1. OH-terminated amorphous SiO$_2$ (4.1 OH nm⁻²), band of the Si-O stretch of O bonded to Hf and Si (mixed with the Hf-O stretch of O bonded to Hf and Si; motion of the slab's own bonds; one mode per cell) at the reacting site before the step O-H* + O-HfBr3* → (O)2HfBr2* + HBr (earlier: HfBr4 binds at O-H and loses Br as HBr), 1.5 nm² surface cell: r2SCAN+rVV10 (remark: not checked against measurements; one small patch, and a learned potential made the glass) IR intensity per cell with the field normal to the surface 360 km/mol